ωB97M-V//ωB97X-D3(BJ) predicts that the protonolysis channel of the gas-phase Rh(CH2CHCH2)3 + (CH3)2NNH2 reaction leading to Rh(CH3N(CH3)NH)(CH2CHCH2)2 + CH3CHCH2 (remark: this method missed its lab check on transition metals' reaction enthalpies) has an enthalpy change from reactants to products at 298 K of 19.1 kJ mol⁻¹, a reaction free energy ΔG at 100 °C and 1 bar of 20.2 kJ mol⁻¹, a reaction free energy ΔG at 200 °C and 1 bar of 20.7 kJ mol⁻¹, a reaction free energy ΔG at 300 °C and 1 bar of 21.3 kJ mol⁻¹ and a reaction free energy ΔG at 400 °C and 1 bar of 21.9 kJ mol⁻¹. r2SCAN gives an O atom (bonded to 2 Ga and 1 Zn; 3.57 Å from the defect) at interstitial H (charge -1; as a hydroxyl; nearest metals Ga at 2.4 Å, Ga at 2.6 Å, Zn at 2.9 Å, In at 2.9 Å and Zn at 3.0 Å) in amorphous InGaZnO4 (remark: such values missed their lab check; a learned potential made the glass; it may ionize in a larger cell; metals trap two of the electrons, and in HSE06 such forms are almost never as stable as charge +1; includes a lasting rearrangement of the glass) a nuclear quadrupole coupling constant C_Q of ¹⁷O of 5.62 MHz and a quadrupolar asymmetry parameter η_Q of 0.55. DD-PBE0 gives a-InGaZnO (In:Ga:Zn = 2:1:1) with one O atom replaced by Cl (at an O site originally bonded to Ga at 1.86 Å, Ga at 1.88 Å, Zn at 2.10 Å, In at 2.14 Å, Fermi level at the conduction band minimum, against ½Cl2 and ½O2) (remark: a learned potential made the glass; not checked against measurements; one site in one model) an E_f (q = +1) of 3.10 eV and an E_f (q = -1) of 5.07 eV. LAK on r2SCAN geometries predicts that Si3Ge (P-4m2) doped with bismuth to 7.5×10²⁰ cm⁻³ (6.25% of the germanium sites) (ordered alloy, periodic array of neutral dopants, at the undoped r2SCAN lattice, no spin-orbit coupling) (remark: the same calculation in HSE06 missed its lab check; the sampled k-points may miss some valleys) has an E_F relative to the VB edge of 1.226 eV, a conduction-electron optical mass m_opt of 0.454 m₀ and a ħω_p of 1.51 eV. PBEsol gives 4H hexagonal SmAlO3 (stress-free) (remark: not checked against measurements; the 4H hexagonal cell's phonons weren't tested) an energy difference ΔE relative to the perovskite structure of 516.8 meV per formula unit. r2SCAN predicts that an In atom (bonded to 6 O; 2.30 Å from the defect) at interstitial H (charge -1; as a hydroxyl; nearest metals In at 2.3 Å, Zn at 2.4 Å, Zn at 2.6 Å, In at 2.7 Å and Zn at 2.7 Å) in amorphous In-Zn-O with In:Zn = 1:3 (remark: such values missed their lab check, which had only other elements; a learned potential made the glass; it may ionize in a larger cell; metals trap two of the electrons, and in HSE06 such forms are almost never as stable as charge +1) has a C_Q(¹¹⁵In) of -84 MHz and a quadrupolar asymmetry parameter η_Q of 0.45. rev-vdW-DF2 predicts that NO adsorbed on Si-terminated ZrSi2(021) (axes c < a < b) (remark: this method missed its lab check; the surface itself rearranges) has a surface binding energy of the adsorbate, E_b (negative if bound) of -2.88 eV and a ΔE_f (vs. NH3(g), H2O(g), H2(g)) of 1.33 eV. LDA gives polar orthorhombic (Pca21) ZrO2 ((101) film at +2% biaxial strain, single domain, axis 1 the long one and 3 along the polarization as counted from fluorite) (remark: not checked against measurements) a stiffness coefficient C44 of 79 GPa, a stiffness coefficient C55 of 77 GPa and a stiffness coefficient C66 of 114 GPa. r2SCAN+rVV10//rev-vdW-DF2 predicts that CHCHC(O)CHCHCCH adsorbed on the Mo (110) facet (remark: the same calculation in rev-vdW-DF2 missed its lab check) has a ΔE_f (vs. CH4(g), H2O(g), H2(g)) of 5.08 eV. optB88-vdW//rev-vdW-DF2 gives SiClF on Si-terminated TaSi2(10-12) (remark: the same calculation in rev-vdW-DF2 missed its lab check) a ΔE_form (ref. HF(g), SiH4(g), HCl(g), H2(g)) of -2.54 eV. r2SCAN+rVV10 predicts that a surface Ir atom (bonded to 9 Ir, and to N of the adsorbate; 1.1 Å below the adsorbate-free surface's top heavy atom) beside intact adsorbed pyridine on Ir(111), with a quarter layer of O in fcc hollows (2×2) (coverage 0.98 per nm²) (remark: at best metastable, as a reacted form is lower) has a shortest Ir–Ir bond length of 2.72 Å, a max. Ir-Ir bond distance of 2.80 Å and an iridium–nitrogen bond distance to the adsorbate of 2.13 Å. PBEsol gives a single Ru vacancy at the surface of an hcp Ru(11-20) slab (ideal cut) (remark: not checked against measurements; uses lower magnetic states in which it wasn't relaxed; this ideal face wouldn't be stable in equilibrium) a ΔE_f (bulk reference) of 0.26 eV.